Formula	Space group	Method	Remark	ΔH_mix relative to AlN (F4̄3m) and ScN (F4̄3m) [meV atom⁻¹]
cubic ScAl₃N₄	P4̄3m, No. 215	WC	-	73.91
tetragonal ScAlN₂	P4̄m2, No. 115	DFT (PBEsol)	doubtful: it includes the strain energy of another functional's geometry	101.2